First-principles data

We ran HSE06 at r2SCAN's lattice on the $\mathrm{F_{i}}$-$\mathrm{Se_{Si}}$ complex in diamond cubic silicon [Fd-3m, No. 227] (charge 0, C1 but nearly Cs symmetry, local vibrational mode: the only one, mainly a stretch of Si-F) and found that its harmonic vibrational frequency (64-site supercell, single k-point) is 828 1/cm.